Formula, Space group, Method, Bulk modulus [GPa], expt.
TiGeO3, "R-3, No. 148", r2SCAN+rVV10, 49, -
CsSi, "I41/acd, No. 142", r2SCAN, 16, -
HfMoMn4, "F-43m, No. 216", r2SCAN, 110, -
Th2CuIn, "Fm-3m, No. 225", r2SCAN, 77, -
V8Cr4Ni3Si, Cmmm, r2SCAN, 184, -
Ni3GaAl3, Ia-3d, r2SCAN, 155, -
ZnSnSbAs, "R3m, No. 160", r2SCAN+rVV10, 55, -
PbTiO3, Pcca, r2SCAN, 50, "PbTiO3 (tetragonal perovskite, P4mm): bulk modulus 88 GPa (single crystal, Brillouin light scattering)"
Ni2Fe2O5, C2/m, r2SCAN+U, 186, -
CdGeN2, "P41212, No. 92", r2SCAN+rVV10, 159, -
antiperovskite Mg3AsN, "Pm-3m, No. 221", r2SCAN, 95, -
V5CoGa4, "P4/m, No. 83", r2SCAN, 134, -